1. SbSe₃Sn [P2₁/m]: r2SCAN+rVV10 bare Drude plasma energy 2.58 eV, unscreened plasma energy (minimum over polarisation directions) 2.45 eV, energy of the lowest plasmon mode 17.20 eV, fraction of incident sunlight absorbed by an opaque specimen 56 %, T_lum (film thickness 10 nm) 22 %, spectral width of the hyperbolic regime 0.00 eV